{"formula": "YAP (yttrium orthoaluminate)", "xc": "r2SCAN+rVV10", "magnetization M [μB per atom]": 0.0}
{"formula": "(001) m-Nb₁₂O₂₉ surface", "xc": "r2SCAN", "surface energy [J m⁻²]": 0.6}
{"formula": "(10-10) Hf₃Zr₉O₄ surface", "sg": "R32, No. 155", "xc": "r2SCAN", "surface energy [J m⁻²]": 2.0}
{"formula": "(0001) dhcp praseodymium surface", "xc": "r2SCAN", "surface energy [J m⁻²]": 0.8}
{"formula": "cadmium diarsenide", "sg": "I4₁22, No. 98", "xc": "evGW0 from r2SCAN", "minimum direct band gap (evGW0) [eV]": 1.56}
{"formula": "CaO₃", "sg": "Aea2, No. 41", "xc": "r2SCAN", "BTE-calculated LTC along the a axis at room temperature using r2SCAN [W/(m·K)]": 3.04, "κ_lat,b (300 K, BTE, r2SCAN) [W/(m·K)]": 3.15, "r2SCAN BTE lattice thermal conductivity along c at room temperature [W/(m·K)]": 2.80, "Λ50 at room temperature (phonon BTE, r2SCAN) [nm]": 6.6, "mean κ_lat at room temperature with no phonon–isotope scattering (r2SCAN phonon BTE) [W/(m·K)]": 3.01, "proportion of heat-carrying phonon scattering due to four-phonon interactions in an r2SCAN BTE calculation at room temperature [%]": 38.2}
{"formula": "Ca5Sn3O", "sg": "I4/mcm", "xc": "Meep, on r2SCAN", "wire grid polarizer contrast ratio at 248 nm [dB]": 17.0, "wire-grid polarizer transmittance at 248 nm [%]": 41}
{"formula": "Tb₂CoGa₈", "sg": "P4/mmm, No. 123", "xc": "r2SCAN", "formation enthalpy [eV atom⁻¹]": -0.5}
{"formula": "KAlH₂", "sg": "Cmcm, No. 63", "xc": "HSE06", "calculated bandgap [eV]": 1.8}
{"formula": "Hg₂SnGeAs₄", "sg": "I-4, No. 82", "xc": "r2SCAN+rVV10", "magnetization M [μB per atom]": 0.0}
{"formula": "CoAl₆", "sg": "Cmcm, No. 63", "xc": "r2SCAN+rVV10", "formation enthalpy [eV atom⁻¹]": -0.2}
{"formula": "Ag2CuGaO4", "sg": "P2/m", "xc": "r2SCAN+U with the gap of HSE06, with independent particles", "optical constant k of the film at 365 nm": 1.09, "film RI at 365 nm": 2.44}
{"formula": "tetragonal ruthenium sesquisilicide", "sg": "P-4c2, No. 116", "xc": "r2SCAN", "magnetization M [μB per atom]": 0.0}
{"formula": "Sc₂GeS", "sg": "I4₁/amd, No. 141", "xc": "HSE06", "calculated bandgap [eV]": 0.0}
{"formula": "Sc₃SnN", "sg": "Pm-3m, No. 221", "xc": "r2SCAN", "ρ [g/cm³]": 5.06, "decomposition energy (negative if stable) [meV/atom]": -10, "cohesive energy of the solid [eV atom⁻¹]": 5.32, "DOS at the Fermi level [per eV per atom]": 0.57}
{"formula": "Zr₃PbN", "sg": "Cmcm, No. 63", "xc": "r2SCAN", "ρ [g/cm³]": 8.69, "decomposition energy (negative if stable) [meV/atom]": -12, "cohesive energy of the solid [eV atom⁻¹]": 5.95, "DOS at the Fermi level [per eV per atom]": 0.44}